Calculated properties

* Cu$_2$InGaSe$_4$ in I$\bar{4}$, uniaxial strain ε = +3% along [001]: GGA-PBEsol strain energy per atom 2.787 meV per atom, uniaxial normal stress (compression negative) 1.392 GPa
* willemite-II trisilicon tetranitride in I$\bar{4}$3d, (001) biaxial strain, ε = -1.5%: GGA-PBEsol strain energy per atom 4.733 meV per atom, average in-plane stress (tensile positive) -5.203 GPa
* InAlN$_2$ in P3m1, uniaxial strain ε = +0.5% along [0001]: GGA-PBE strain energy per atom 0.219 meV per atom, uniaxial normal stress (compression negative) 1.307 GPa
* Cu$_2$NiSn in Amm2, (001) biaxial strain, ε = -1%: SevenNet-0 (machine-learned potential) strain energy per atom 1.210 meV per atom, average in-plane stress (tensile positive) -1.390 GPa
* TiWO5 in Pmn21, +2.25% shear strain between [010] and [100]: MACE-MPA-0 (machine-learned potential) strain energy per atom 1.336 meV per atom, σ$_{shear}$ 1.387 GPa
* Ba$_2$ZrTiO$_6$ in Pmm2, uniaxial strain ε = +0.8% along [100]: rigid-ion Morse (force field) (remark: doubtful) strain energy per atom 0.694 meV per atom, uniaxial normal stress (compression negative) 1.976 GPa
* ZrNbN2 in P-6m2, +3.6% uniaxial strain along [11-20]: PET-OMat-S (machine-learned potential) strain energy per atom 17.69 meV per atom, uniaxial normal stress (compression negative) 13.34 GPa
* BaSrTi$_2$O$_6$ (BST 50/50) in Fm$\bar{3}$m, (001) biaxial strain, ε = +1%: MACE-MPA-0 (machine-learned potential) strain energy per atom 2.510 meV per atom, average in-plane stress (tensile positive) 3.105 GPa
* Al$_3$GaAs$_4$ in P$\bar{4}$3m, under biaxial strain of -2.25% in the (111) plane, other dimensions fixed: revPBE+D3(BJ) strain energy per atom 12.56 meV per atom, average in-plane stress (tensile positive) -4.744 GPa
* HfSiO4 in F-43m, -3.6% uniaxial strain along [111]: PET-OMat-S (machine-learned potential) strain energy per atom 7.237 meV per atom, uniaxial normal stress (compression negative) -2.693 GPa
* SrCu$_2$O$_3$ in Cmmm, (001) biaxial strain, ε = -3%: SevenNet-l3i5 (machine-learned potential) strain energy per atom 29.19 meV per atom, average in-plane stress (tensile positive) -12.01 GPa
* LaH$_2$F in P6/mmm, uniaxial strain ε = -0.8% along [11$\bar{2}$0]: LDA strain energy per atom 0.369 meV per atom, uniaxial normal stress (compression negative) -0.886 GPa
* wurtzite indium(III) antimonide in P6$_3$mc, (0001) biaxial strain, ε = -2%: LDA strain energy per atom 8.794 meV per atom, average in-plane stress (tensile positive) -2.100 GPa
* Hf$_3$Zr$_2$C$_2$N$_3$ in R3m, (0001) biaxial strain, ε = -1.6%: PET-OMAD-S (machine-learned potential) strain energy per atom 8.535 meV per atom, average in-plane stress (tensile positive) -7.333 GPa
* HfNb$_2$MoN$_4$ in P2/m, (001) biaxial strain, ε = +1%: MACE-MPA-0 (machine-learned potential) strain energy per atom 3.584 meV per atom, average in-plane stress (tensile positive) 5.013 GPa
* MoCo2 in Fd-3m, +2.4% biaxial strain in the (001) plane, other dimensions held: GGA-PBEsol (remark: doubtful) strain energy per atom 22.66 meV per atom
* K$_2$PtBr$_4$ (potassium tetrabromoplatinate) in P4/mmm, (001) biaxial strain, ε = +2.4%: GGA-PBE strain energy per atom 2.797 meV per atom, average in-plane stress (tensile positive) 0.530 GPa
* Cu in Fm-3m, +0.8% uniaxial strain along [110]: GFN1-xTB (tight binding) strain energy per atom 0.096 meV per atom, uniaxial normal stress (compression negative) 0.282 GPa
* Nb$_2$O$_5$ (niobia) in Pbam, under uniaxial strain of +1% in the [010] direction, other dimensions fixed: r²SCAN strain energy per atom 0.497 meV per atom, uniaxial normal stress (compression negative) 1.024 GPa
* HfZr$_3$Se$_8$ in P$\bar{3}$m1, under biaxial strain of +1.5% in the (0001) plane, other dimensions fixed: r2SCAN+rVV10 strain energy per atom 5.046 meV per atom, average in-plane stress (tensile positive) 2.045 GPa
* PtZnSeTe in P4/mmm, uniaxial strain ε = -2.4% along [110]: r²SCAN (remark: doubtful) strain energy per atom 7.542 meV per atom
* 4H-carborundum, (0001) biaxial strain, ε = -0.8%: SevenNet-0 (machine-learned potential) strain energy per atom 2.073 meV per atom, average in-plane stress (tensile positive) -4.026 GPa
* TaGe$_2$ (tantalum digermanide) in P6$_2$22, uniaxial strain ε = +3% along [0001]: GGA-PBEsol (remark: doubtful) strain energy per atom 16.54 meV per atom
* BN in F-43m, -0.8% biaxial strain in the (001) plane: GGA-PBE strain energy per atom 2.177 meV per atom, average in-plane stress (tensile positive) -7.211 GPa
* ZrVP in Pnma, -1.5% biaxial strain in the (100) plane, other dimensions held: SevenNet-l3i5 (machine-learned potential) strain energy per atom 9.356 meV per atom, average in-plane stress (tensile positive) -6.734 GPa
* cubic BaTiO3 in Pm-3m, -4.5% biaxial strain in the (001) plane, other dimensions held: MACE-MPA-0 (machine-learned potential) strain energy per atom 77.96 meV per atom, average in-plane stress (tensile positive) -23.95 GPa
* Ru3Co in Imm2, +3% uniaxial strain along [010]: PBE+rVV10L (remark: doubtful) strain energy per atom 16.51 meV per atom, uniaxial normal stress (compression negative) 13.64 GPa
* GeScSbSe$_2$Te$_2$ in I$\bar{4}$m2, uniaxial strain ε = +1.2% along [001]: r²SCAN strain energy per atom 1.467 meV per atom, uniaxial normal stress (compression negative) 1.413 GPa
* ZrTi$_3$Si$_8$ in C222, (001) biaxial strain, ε = +1.5%: PET-OMAD-S (machine-learned potential) strain energy per atom 6.594 meV per atom, average in-plane stress (tensile positive) 4.716 GPa
* CaGa$_2$As$_2$ in R$\bar{3}$m, uniaxial strain ε = +1% along [11$\bar{2}$0]: GGA-PBE strain energy per atom 0.600 meV per atom, uniaxial normal stress (compression negative) 0.892 GPa
* FeAg in R$\bar{3}$m, under biaxial strain of +1.6% in the (10$\bar{1}$0) plane, other dimensions fixed: EAM (force field) strain energy per atom 7.018 meV per atom, average in-plane stress (tensile positive) 4.638 GPa
* hexagonal dinickel phosphide, uniaxial strain ε = -2.4% along [0001]: r²SCAN (remark: doubtful) strain energy per atom 2.483 meV per atom